DFT results

When the recoil ejection of TiCl from the surface of TiN(100) after 2.8 per nm² N-to-3 Cl replacements on the bare surface (kick along the outward normal to the group TiCl as a whole with ligands that it shared with its neighbours, which has 1 Ti-N, 3 Ti-Cl and 1 Cl-Ti bonds to the surface and whose Ti lies 0.48 Å below the highest atom, 0.71 nm² cell at 0 K, one trajectory after a recoil of 10.74 eV) is calculated with r2SCAN molecular dynamics, the net restoring force F acting on the recoiling TiCl at 89.75 fs is 2.12 eV/Å, the net restoring force F acting on the recoiling TiCl at 110.06 fs is 1.72 eV/Å, the net restoring force F acting on the recoiling TiCl at 132.97 fs is 1.06 eV/Å and the net restoring force F acting on the recoiling TiCl at 159.8 fs is 0.57 eV/Å.